Simulation summary

Task: estimate the r2SCAN+rVV10 result for HgGa$_{2}$SnAs$_{4}$ (I-4).
Answer: cell volume per atom 25 Å³/atom

Q: What does DFT-r2SCAN give for Cr$_{5}$Ge (Cmmm)?
A: The cell volume per atom is 14 Å³/atom.

Q: What does r2SCAN+U give for Mg$_{11}$Mn$_{7}$Fe$_{2}$GaRhTiGe$_{7}$O$_{40}$ (R3m)?
A: The cell volume per atom is 11 Å³/atom.

Task: estimate the DFT-r2SCAN result for CaNi$_{3}$Se$_{4}$ (R-3m).
Answer: cell volume per atom 18 Å³/atom